According to r2SCANh, PtGe15O32 (space group C2) has a heat of formation of -1.72 eV per atom.